DFT (r2SCAN) run on Au₂Sc₂Y in P4/mbm, #127 finished: width of the hyperbolic frequency range = 0.00 eV, average interband dielectric loss factor ε″ over the 800–2500 nm band = 44
DFT (r2SCAN) run on Zn₃Mg₂Ca in P6₃/mmc, #194 finished: width of the hyperbolic frequency range = 0.00 eV, average interband dielectric loss factor ε″ over the 800–2500 nm band = 58
DFT (r2SCAN) run on Ga₂Rh₂La in I4/mmm, #139 finished: width of the hyperbolic frequency range = 0.00 eV, average interband dielectric loss factor ε″ over the 800–2500 nm band = 27
DFT (r2SCAN) run on AlAgIrLa₂ in P2₁/m, #11 finished: width of the hyperbolic frequency range = 0.00 eV, average interband dielectric loss factor ε″ over the 800–2500 nm band = 42
DFT (r2SCAN) run on Fe6RhSi in P4/mmm finished: width of the hyperbolic frequency range = 0.00 eV, average interband dielectric loss factor ε″ over the 800–2500 nm band = 41
DFT (r2SCAN) run on SnIn₁₂Mg₆ in R3̄m, #166 finished: width of the hyperbolic frequency range = 0.00 eV, average interband dielectric loss factor ε″ over the 800–2500 nm band = 90
DFT (r2SCAN) run on Zn₅LaCa₄ in P4/mmm, #123 finished: width of the hyperbolic frequency range = 0.00 eV, average interband dielectric loss factor ε″ over the 800–2500 nm band = 31
DFT (r2SCAN) run on Mg5AgZn2 in I4/mcm finished: width of the hyperbolic frequency range = 0.00 eV, average interband dielectric loss factor ε″ over the 800–2500 nm band = 91
DFT (r2SCAN) run on Ga₃IrLa₂ in Cm, #8 finished: width of the hyperbolic frequency range = 0.00 eV, average interband dielectric loss factor ε″ over the 800–2500 nm band = 44
DFT (r2SCAN) run on Sn₃Pt₄PdBa₂ in P4̄m2, #115 finished: width of the hyperbolic frequency range = 0.00 eV, average interband dielectric loss factor ε″ over the 800–2500 nm band = 30
DFT (r2SCAN) run on Ba2InGa2 in C2/c finished: width of the hyperbolic frequency range = 0.00 eV, average interband dielectric loss factor ε″ over the 800–2500 nm band = 30
DFT (r2SCAN) run on ZrHf₂N₂ in R3̄m, #166 finished: width of the hyperbolic frequency range = 0.00 eV, average interband dielectric loss factor ε″ over the 800–2500 nm band = 34
DFT (r2SCAN) run on La2FeZnC in P4/mmm finished: width of the hyperbolic frequency range = 0.00 eV, average interband dielectric loss factor ε″ over the 800–2500 nm band = 38
DFT (r2SCAN) run on Sn₃Au₂Y₂ in Cmcm, #63 finished: width of the hyperbolic frequency range = 0.00 eV, average interband dielectric loss factor ε″ over the 800–2500 nm band = 48
DFT (r2SCAN) run on AuPd₅Sc₄ in C2/m, #12 finished: width of the hyperbolic frequency range = 0.00 eV, average interband dielectric loss factor ε″ over the 800–2500 nm band = 35
DFT (r2SCAN) run on Zr₃Sc in Pmmn, #59 finished: width of the hyperbolic frequency range = 0.00 eV, average interband dielectric loss factor ε″ over the 800–2500 nm band = 43
DFT (r2SCAN) run on Sn₃AgPd₄Sr₂ in P4̄m2, #115 finished: width of the hyperbolic frequency range = 0.00 eV, average interband dielectric loss factor ε″ over the 800–2500 nm band = 32
DFT (r2SCAN) run on Rh3In4 in R-3m finished: width of the hyperbolic frequency range = 0.00 eV, average interband dielectric loss factor ε″ over the 800–2500 nm band = 25
DFT (r2SCAN) run on In₃Cu₄Ca₂ in Cmce, #64 finished: width of the hyperbolic frequency range = 0.00 eV, average interband dielectric loss factor ε″ over the 800–2500 nm band = 44
DFT (r2SCAN) run on Cu6GaGe in Pmm2 finished: width of the hyperbolic frequency range = 0.00 eV, average interband dielectric loss factor ε″ over the 800–2500 nm band = 31
DFT (r2SCAN) run on CuScSi₂ in Cmcm, #63 finished: width of the hyperbolic frequency range = 0.00 eV, average interband dielectric loss factor ε″ over the 800–2500 nm band = 45
DFT (r2SCAN) run on Ag₄HfSc₅ in P4/mmm, #123 finished: width of the hyperbolic frequency range = 0.00 eV, average interband dielectric loss factor ε″ over the 800–2500 nm band = 31
DFT (r2SCAN) run on RhHf₄N₂ in Cmcm, #63 finished: width of the hyperbolic frequency range = 0.00 eV, average interband dielectric loss factor ε″ over the 800–2500 nm band = 32
DFT (r2SCAN) run on Zn₃Cu₈ in C2/m, #12 finished: width of the hyperbolic frequency range = 0.00 eV, average interband dielectric loss factor ε″ over the 800–2500 nm band = 7.9
DFT (r2SCAN) run on AlInPd₄La₂ in P3̄m1, #164 finished: width of the hyperbolic frequency range = 0.00 eV, average interband dielectric loss factor ε″ over the 800–2500 nm band = 26
DFT (r2SCAN) run on AgSc₄S₂ in Cmcm, #63 finished: width of the hyperbolic frequency range = 0.00 eV, average interband dielectric loss factor ε″ over the 800–2500 nm band = 29
DFT (r2SCAN) run on CaPd2Ga in P63/mmc finished: width of the hyperbolic frequency range = 0.00 eV, average interband dielectric loss factor ε″ over the 800–2500 nm band = 21
DFT (r2SCAN) run on Ca3Pd2Al9 in Immm finished: width of the hyperbolic frequency range = 0.00 eV, average interband dielectric loss factor ε″ over the 800–2500 nm band = 37
DFT (r2SCAN) run on YGaSn2 in I4/mmm finished: width of the hyperbolic frequency range = 0.00 eV, average interband dielectric loss factor ε″ over the 800–2500 nm band = 52
r2SCAN+U run on Cr₂MnSbO₈ in Cmmm, #65 finished: width of the hyperbolic frequency range = 0.00 eV, average interband dielectric loss factor ε″ over the 800–2500 nm band = 3.1
DFT (r2SCAN) run on Ga₃CaSr in Cmcm, #63 finished: width of the hyperbolic frequency range = 0.00 eV, average interband dielectric loss factor ε″ over the 800–2500 nm band = 20
r2SCAN+rVV10 run on PtLa₈Se₄S₃ in R3̄m, #166 finished: width of the hyperbolic frequency range = 0.00 eV, average interband dielectric loss factor ε″ over the 800–2500 nm band = 26